First-principles data

BePo (space group P63mc, hexagonal) was studied in r2SCAN meta-GGA, where its V/N equals 25.3 A^3/atom.